Simulation summary

Compound, Symmetry, Case, Method, Calculated Eg [eV]
MgCu2SiS2Se2, Fmm2, -, HSE06 hybrid DFT, 2.47
titanium vanadium silicide (TiV2Si6), C222, "(001) surface, 6.4 Å film", HSE06 hybrid DFT, 0.00